Calculated properties

Calculations on the initial uptake of tricarbonyl(2,3-dimethylbutadiene)ruthenium with no inhibitor on Ru(0001) (bare) versus a-Al2O3 with 7.2 F nm⁻² (10 Pa precursor partial pressure) with transition-state theory on optB88-vdW//r2SCAN+rVV10 (no better than guessing on published processes) (remark: r2SCAN+rVV10 missed its lab check on sticking probabilities; first steps on ideal surfaces, not a film's selectivity; one patch of a glass that a learned potential made; the slab has a lower form; this approach missed its lab check on selectivity; uptake on Ru(0001) may be too high) yield a log10 of the uptake rate on Ru(0001) over that on fluorinated Al2O3 at 250 °C of 7.1 and a log10 of the uptake rate on Ru(0001) over that on fluorinated Al2O3 at 350 °C of 6.7.